compound & space group & functional & result \\
\hline
Au8Ag & I4/mmm & HSE06 & D(E) averaged from about 0.2 eV below to about 0.2 eV above EF 0.210 states/eV per atom \\
Mn1 Nb1 O3 & R-3, rhombohedral & PBEsol & D(E) averaged from about 0.2 eV below to about 0.2 eV above EF 0.281 states/eV per atom; spin polarization around the Fermi energy -80.40 %; maximum local spin moment 4.058 Bohr magnetons \\